Crystal; Space group; Functional; States at Fermi level with spin-orbit coupling [per eV per atom]; Cohesive energy with spin-orbit coupling [eV/atom]
ZnCo3Hf2; R-3m; r2SCAN meta-GGA; 0.79; 4.81